First-principles data

At the DFT-PBEsol level, YCuSTe (P21/c) shows an average volume per atom of 20.7 A^3/atom. At the DFT-PBEsol level, RhTa4Zr4 (I4/mmm) shows an average volume per atom of 18.7 A^3/atom.